Simulation summary

* PdPt<sub>2</sub>LaCa<sub>2</sub>Ge<sub>3</sub> (Amm2, No. 38), using the Ca<sub>2</sub>LaPt<sub>2</sub>PdSn<sub>3</sub> cell parameters: PBEsol (remark: doubtful: the result may have an error that comes from the set-up or the analysis) average distance from the Ge site to its first coordination shell 2.997 Å
* Ge2Sn2TeSSe2 (Cm): rev-vdW-DF2 average distance from the Ge site to its first coordination shell 2.777 Å